DFT results

RbCdSb (#194) | HSE06 | calculated minimum direct band gap: 0.67 eV